Simulation summary

r2SCAN-D4/SMD//B3LYP-D4 gives P–O hydrolysis of PO(OH)2-OSi(OH)3 (PSG cluster model) in pure water (3 further explicit waters, in pure water, a second alternative to the lowest path found, dissociative path) (remark: this method missed its lab check; rough, as a constrained structure stands in for a saddle) a Gibbs energy barrier at 25 °C (largest rise from the reactants or any minimum reached first) of 149.5 kJ/mol.